First-principles data

Si, Al interstitial, charge +2, spin 1/2, about Td symmetry, nucleus: Si with 4 Si at 2.35 to 2.36 Å, 4.54 Å from the atom with the most spin, mean of 12 alike / r²SCAN on HSE06 geometries / integrated spin magnetization in the atom's Voronoi volume: 0.009 electrons
m-HfO2, Ru dopant on a Hf site, charge 0, spin 1, about C1 symmetry, nucleus: Hf with 7 O at 2.04 to 2.22 Å, 3.16 Å from the atom with the most spin / PBEsol on HSE06 geometries / integrated spin magnetization in the atom's Voronoi volume: 0.003 electrons
4H-SiC (P63mc), Cl on C's site, 4H polytype, charge +2, spin 1/2, on the hexagonal site of C, about Cs symmetry, nucleus: Si with 4 C at 1.87 to 1.90 Å, 3.15 Å from the atom with the most spin, mean of 2 alike / DD-PBE0 on HSE06 geometries / integrated spin magnetization in the atom's Voronoi volume: 0.014 electrons